Simulation summary

With rev-vdW-DF2, we obtain for the reaction of adsorbed MoO(OH)Cl2 with adsorbed hydrogen to form adsorbed MoOCl2 and adsorbed H2O on Mo/Si-terminated tetragonal MoSi2(110) (remark: this method puts whole depositions too far uphill) a reaction energy E_rxn, non-interacting separate adsorbates of 0.42 eV.
With a mean-field microkinetic model on r2SCAN+rVV10//rev-vdW-DF2 (worse than guessing on published processes), we obtain for thermal ALD of TiSi2 on Si-terminated C49-TiSi2(021) (axes a < c < b) from TiCpCl3, then SiH2Cl2 (doses: 10 Pa for 2 s then 100 Pa for 10 s, with 5 s purges) (remark: this model missed its lab check; the model has no sink for the precursor's carbon, so any that stays limits growth; some by-products' volatility is assumed; saturation is unsure, as dense layers rebuild the surface; no growth of TiSi2; that may be false, as this functional puts deposition too far uphill) a net number of Si atoms deposited per unit area per cycle at 300 °C of -0.0052 atoms/nm² and a net number of Ti atoms deposited per unit area per cycle at 300 °C of 0.00 atoms/nm².
With r2SCAN+rVV10 on r2SCAN geometries, we obtain for an interstitial Be in p-OSG (SiCOH), CH3/Si = 2/3 (q = 0, cell-to-cell mean) (remark: not checked against measurements; the glass is a bond-switching model; a saddle is unconfirmed; a lower path may be missing) an effective migration barrier over 10 Å, measured from the lowest site of 2.85 eV.
Calculations on the gas-phase ion-pair formation e⁻ + MnCp(CO)2(CNMe) → MnCp(CO)(CNMe)⁻ + CO⁺ + e⁻ (CNMe: methyl isocyanide) with B2GP-PLYP-D3(BJ)//ωB97X-D3(BJ) (remark: not checked against measurements; the double hybrid and the other functionals disagree) yield a thermodynamic threshold (T = 0 K) of 16.72 eV.
Calculations on ruthenia (space group No. 136) (rutile-type, [110] uniaxial tension, all other stress components relaxed) with r2SCAN meta-GGA (remark: run without spin, though a magnetic state lies lower at the highest stress; past the peak, where the crystal may have given way; past the first instability in r2SCAN) yield a transverse strain along [001] at 9.7% tensile strain of -9.9 %.
With HSE06 ΔSCF on r2SCAN geometries, we obtain for the Mg-Si pair (Mg_Hf–Si_Hf) in ordered Hf0.5Zr0.5O2 (space group No. 7) (polar orthorhombic phase, Hf and Zr in alternate (001) planes, charge -2, atom: Mg with 7 O at 2.03 to 2.46 Å, part of the defect) (remark: such values missed their lab check, which had only other elements; the frozen core may make Mg's shifts 10 to 20% too large) a Mg 2p BE shift referenced to the magnesium-on-hafnium defect with charge -2 of 0.20 eV.
With r2SCAN+rVV10, we obtain for the band of the antisymmetric deformation of CH3 bonded to Si (6 modes per cell) at the reacting site after the step N-H* + SiMe3(NMe2) → N-SiMe3* + HNMe2 on aminated monoclinic HfO2(001) with surface densities of 3.8 bridging NH2/nm² and 3.8 bridging OH/nm² (computational cell 1.1 nm² in area) (remark: not checked against measurements; the product may have lower forms) an IR band intensity per simulation cell (electric field along the surface normal) of 6.0 km/mol.
With transition-state theory on ωB97M-V//r2SCAN+rVV10, we obtain for the reaction O-H* + BCl3 → O-BCl2* + HCl (first ligand exchange) on α-cristobalite SiO2(101) surface with a single-silanol density of 4.9 nm⁻² (slab model with a 1.63 nm² lateral cell) (remark: r2SCAN+rVV10 missed its lab check on barriers; a lower path may exist; other bonds change too) a log₁₀ of the first-order rate constant for reaction from the adsorbed state, in s⁻¹, at 300 °C of 9.0 and a log₁₀ of the first-order rate constant for reaction from the adsorbed state, in s⁻¹, at 400 °C of 9.5.
With r2SCAN+rVV10, we obtain for C-doped tetragonal (P42/nmc) HfO2 with C on 3.12% of anion sites and charge-compensating O vacancies on 3.12% of O sites (Hf32C2O60 supercell, cell shape and volume relaxed to zero stress) (remark: this method missed its lab check; the tetragonal cell is distorted, and is tetragonal only on average) an average clamped static dielectric constant of 37.7, a minimum principal static dielectric constant (clamped, constant strain) of 21.5, an intermediate principal low-frequency dielectric constant at constant strain, ionic plus electronic of 39.3 and a largest principal static εr at constant strain of 52.3.
Calculations on H interstitial in 4:1:1 (In:Ga:Sn) amorphous In-Ga-Sn oxide with r2SCAN meta-GGA (remark: a learned potential made the glass; the activation energy is too high, to judge by measurements on In-Ga-Zn oxides) yield a standard deviation over samples of the barrier to long-range migration out of the deepest site, charge state +1 of 0.11 eV.
With r2SCAN meta-GGA, we obtain for an O atom (bonded to 1 Ga and 2 Zn; 2.68 Å from the defect) at an O vacancy holding one H (charge -1; as H on metal; the missing O was bonded to 1 In and 2 Ga; nearest metals Ga at 1.9 Å, Ga at 1.9 Å, Zn at 3.0 Å, Ga at 3.1 Å and Ga at 3.2 Å) in non-crystalline In–Ga–Zn oxide with [In]:[Ga]:[Zn] = 1:2:1 (remark: not checked against measurements; a learned potential made the glass; it may ionize in a larger cell; metals trap two of the electrons, and in HSE06 such forms are almost never as stable as charge +1; includes a lasting rearrangement of the glass; without the cell's charged background, about 0.2 eV higher per unit of positive charge; with the core hole its sign may differ) an O 1s binding energy shift in the initial-state approximation, relative to the O mean in the pristine film of -0.55 eV and a defect-induced initial-state shift in the O 1s binding energy of the same atom of -0.32 eV.
With PBEsol ΔSCF on r2SCAN+rVV10 geometries, we obtain for a C atom (bonded to 3 H and N; C-N 1.46 Å; one of 4 alike) of intact adsorbed Sn(NMe2)4 on clean (110) surface of tungsten (coverage 0.88 × 10¹⁴ cm⁻²) (remark: not checked against measurements; at best metastable, as a reacted form is lower) a C 1s BE shift vs. C bonded to 3 H and N in Sn(NMe2)4(g) (WF of adsorbate-free surface added) of -0.88 eV.
With RPBE//rev-vdW-DF2, we obtain for SiH3SiH2SiH2 adsorbed on Co/Si-terminated CoSi(100) precovered with 3.2 Me-amd per nm² (1.56 nm² cell, Me-amd: N,N'-dimethylacetamidinate) (remark: the same calculation in rev-vdW-DF2 missed its lab check on clean surfaces; the layer has a lower arrangement that the search missed) a formation energy (reference species: SiH4(g), H2(g)) of 1.15 eV.
With harmonic transition-state theory on r2SCAN+rVV10//rev-vdW-DF2, we obtain for the reaction Al(dmap)Cl* → AlCl* + dmap* on Al-terminated NiAl(100) (dmap: 1-dimethylamino-2-propoxide) (remark: the same calculation in rev-vdW-DF2 missed its lab check on barriers; DFT didn't follow the whole path) a log10 of the forward rate constant in s⁻¹ at 200 °C of 3.4, a log10 of the forward rate constant in s⁻¹ at 300 °C of 5.1, a log10 of the forward rate constant in s⁻¹ at 400 °C of 6.3 and a base-10 logarithm of the per-site reverse rate constant in s⁻¹ at 300 °C and unit coverages of 3.4.
Calculations on an N atom (bonded to C and Mo, and to Ru of the surface) of intact adsorbed Mo(NtBu)2(NMe2)2 on bare Ru(0001) (coverage 0.63 per nm²) with RPBE ΔSCF on r2SCAN+rVV10 geometries (remark: not checked against measurements; partly dissociated, with a bond stretched by over 18%) yield a core-level N 1s binding-energy shift (relative to N bonded to C and Mo in gaseous Mo(NtBu)2(NMe2)2, after adding the adsorbate-free surface's work function) of -0.03 eV.
With r2SCAN meta-GGA, we obtain for the 48 In atoms in non-crystalline In-Zn oxide of metal composition In:Zn = 2:1 (pristine, quenched model 7) (remark: such values missed their lab check, which had only other elements; a learned potential made the glass) a mean abs(C_Q) of In-115 over all sites of 192 MHz, a ¹¹⁵In QCC C_Q (mean magnitude over the 4 atoms with an oxygen coordination number of 4) of 222 MHz, a ¹¹⁵In QCC C_Q (mean magnitude over the 21 atoms with an oxygen coordination number of 5) of 184 MHz and a ¹¹⁵In QCC C_Q (mean magnitude over the 23 atoms with an oxygen coordination number of 6) of 193 MHz.
With r2SCAN with HSE06 band edges, we obtain for a substitutional Ni impurity at the Ga site (Ni_Ga) in ordered Ga0.75Al0.25P (space group No. 215) (ordered alloy) (remark: less sure for a partly filled d or f shell; this method missed its lab check) a (0/-1) level relative to the valence band maximum of 0.88 eV, a (0/-1) level's depth below the conduction band minimum of 1.41 eV, a (-1/-2) level relative to the valence band maximum of 1.63 eV and a (-1/-2) level's depth below the conduction band minimum of 0.66 eV.
Calculations on an O atom (bonded to 1 Ga and 2 Zn at 1.83 to 1.96 Å) (the higher in coupling of 2 such) in non-crystalline In–Ga–Zn oxide with [In]:[Ga]:[Zn] = 1:1:4 (pristine, quenched model 5) with r2SCAN meta-GGA (remark: such values missed their lab check; a learned potential made the glass) yield a ¹⁷O quadrupole coupling constant (C_Q) of 5.15 MHz and a quadrupolar asymmetry parameter ηQ of 0.41.
Calculations on a Si atom (bonded to 1 H at 1.65 Å, 2 Si at 2.33 Å and 2 Ge at 2.37 to 2.57 Å; bonded to the added H; 1.0 Å into the Si from the interface) at interstitial H (charge -1; 1.9 Å into the Si from the interface) in a stack of pseudomorphic Ge on Si(001) with PBEsol ΔSCF on HSE06 geometries (remark: atoms' shifts narrowly missed their lab check; one small model of the interface; the frozen core made Si's shifts 12% too large in test molecules) yield a ΔEB(Si 2p) relative to the same atom in the defect-free system of -0.37 eV, a Si 2p chemical shift due to initial-state effects, relative to the same atom in the defect-free system of -0.41 eV and a final-state component of the Si 2p CLS vs. the same atom in the defect-free cell of 0.04 eV.
Calculations on gaseous Hf(N(CH3)2)3(NH2NH) with ωB97X-D3(BJ) yield a total dipole moment of 2.67 D.
Calculations on substitutional As at a lattice site 5.2 Å below the ferromagnetic Ni(100) surface with rev-vdW-DF2 (remark: this method missed its lab check on pure metals) yield a substitution energy of As for Ni (As referenced to gas-phase AsH3 minus 3/2 H2, Ni to ferromagnetic bulk Ni) of -1.34 eV.
Calculations on the Mg-Cu pair (Mg_Al–Cu_i) in α-aluminum(III) oxide (space group No. 167) (charge -1, spin 1/2, about C3 symmetry, nucleus: O with 4 Al at 1.81 to 2.00 Å, 4.38 Å from the atom with the most spin, mean of 3 alike) with r2SCAN on HSE06 geometries (remark: this charge is never the stable one; in a test radical the isotropic part was over 25% off the all-electron value) yield an isotropic part of the ¹⁷O hyperfine tensor of -13.7 MHz and an axial component of the ¹⁷O hyperfine tensor, (A∥ − A_iso)/2 of -0.65 MHz.
Calculations on the sixth transition state in the aqueous cleavage of the Si-N bond of SiF3-N(SiH3)2 (a cluster model of silicon nitride) by H2O2 (keeping its O-O bond) (3 further explicit waters, etchant at 1 mol/L, associative path; at this point: Si-N breaks and H transfer) with ωB97M-V/SMD//B3LYP-D4 yield a Wiberg bond index (WBI) for the Si-N bond to the departing group of 0.12, an IAO atomic charge at the Si centre of 1.97 e and an IAO charge on the leaving N of -1.15 e.
Calculations on an interfacial As dangling bond backed by three Ga, with Cl added, in HfO2/GaAs(110) (depth 1.1 Å in GaAs, interface 2 = lower (110) GaAs face meeting HfO2) with HSE06 hybrid DFT (remark: one site in one model; the passivant doesn't stay bonded at the defect; the defect moves or rebonds away from this site; its depth differs with its charge; this method missed its lab check) yield an isotropic hyperfine coupling constant A_iso of the 75As nucleus with the most spin density, charge state -1 of 188.7 MHz.
Calculations on an ordered monolayer of the sulfonic acid C4H10O3S (R-SO3H → RSO3* + H*, R = butyl, H* on a surface anion) on adsorbate-free rutile-type TiO2(110) (Γ = 2.61 molecules nm⁻², 1/cell) with optB88-vdW on rev-vdW-DF2 geometries (remark: this kind of calculation missed its lab check; sensitive to the slab's thickness; such changes were mostly too negative) yield a WF shift vs. uncoated substrate (flat-band vacuum-level step) of -1.39 eV.
Calculations on an O atom (bonded to 3 Ga; to 4 Ga without the defect; 2.25 Å from the defect) at an O vacancy (charge +2; the missing O was bonded to 3 Ga; nearest metals Ga at 2.0 Å, Ga at 2.1 Å, Ga at 2.7 Å, Ga at 2.7 Å and Zn at 3.2 Å) in amorphous Ga-Zn oxide (Ga:Zn = 5:1) with r2SCAN meta-GGA (remark: such values missed their lab check; a learned potential made the glass) yield a ¹⁷O quadrupole coupling constant (C_Q) of 5.15 MHz and a quadrupolar asymmetry parameter ηQ of 0.61.
Calculations on Ar segregated at the Σ9 (221)[1-10] symmetric tilt grain boundary in bcc Mo (solute on the Mo site 1.8 Å away from the interface plane, boundary area of 0.89 nm² per solute atom) with r2SCAN meta-GGA (remark: this method missed its lab check) yield a segregation energy relative to a substitutional site in bulk Mo (negative = favorable segregation) of -2.10 eV.
With DD-r2SCAN, we obtain for an interstitial H atom (H_i) in alpha-quartz germanium(IV) oxide (space group No. 152) (overall spin moment 0 μB when the defect charge is +1, 1 μB when it is 0) (remark: one charge is never the lowest (negative U); such values missed their lab check) a Franck–Condon relaxation energy in charge state +1 after a vertical transition from charge state 0 of 2.69 eV, a Huang–Rhys factor in charge state +1, starting from the geometry of charge state 0 of 100, an accepting-mode phonon energy ħΩ for charge state +1, along the +1/0 configuration coordinate of 25 meV, an accepting-mode phonon energy ħΩ for charge state 0, along the +1/0 configuration coordinate of 23 meV and an emission bandwidth at 0 K for hole capture by a center of charge 0 of 0.60 eV.
Calculations on a substitutional Pb impurity at the Ti site (Pb_Ti) in tetragonal perovskite barium metatitanate with r2SCAN with HSE06 band edges (remark: the perfect host is probably unstable at 0 K; such peaks were too low in GaN) yield a PL peak position for radiative hole capture by the -2 charge state of 1.65 eV.
With HSE06 hybrid DFT, we obtain for Zn_Hf near the a-HfO2/a-In3GaZn2O8 interface (interface 1, depth 2.0 Å into a-HfO2, 8 oxygen neighbors) (remark: one site in one model; includes a wider rearrangement of the stack; involves a charge at which the stack's own anions bond to each other; not converged with the cell's size; this method missed its lab check) a Hubbard U of the defect level, U_eff, with q = +1 as the middle charge state of -1.07 eV, a Hubbard U of the defect level, U_eff, with q = 0 as the middle charge state of 1.08 eV and a Hubbard U of the defect level, U_eff, with q = -1 as the middle charge state of -0.46 eV.
With r2SCAN meta-GGA, we obtain for an O atom (bonded to 1 In, 1 Ga and 1 Zn at 1.82 to 2.10 Å) in non-crystalline In–Ga–Zn oxide with [In]:[Ga]:[Zn] = 5:1:6 (pristine, quenched model 6) (remark: such values missed their lab check; a learned potential made the glass) a ¹⁷O quadrupole coupling constant (C_Q) of 5.31 MHz and a quadrupolar asymmetry parameter ηQ of 0.45.
With HISS, we obtain for a Ga dangling bond (backed by two As and one O) with Ge in place of the Ga near the interface of Al2O3 on Ga-terminated GaAs(001) (0.7 Å into the GaAs from interface 1, the upper cation-terminated (001) face of GaAs against Al2O3) (remark: one site in one model; the same calculation in HSE06 missed its lab check) a defect transition level (+1/0) above EV of GaAs of 0.22 eV.